At the DD-PBE0 on HSE06 geometries level, the tungsten–magnesium complex (W_Hf–Mg_Hf) in baddeleyite-type HfO2 (charge -2, spin 1, about C1 symmetry, nucleus: O with 2 Hf at 2.04 to 2.09 Å and 1 W at 2.06 Å, 2.06 Å from the atom with the most spin) shows an isotropic ¹⁷O HFCC of 2.27 MHz, an anisotropic ¹⁷O hyperfine coupling constant b (A∥ = a + 2b) of -2.79 MHz, an oxygen-17 quadrupole coupling constant (QCC) of -2.82 MHz and a Voronoi atomic spin population ρ of 0.083 electrons.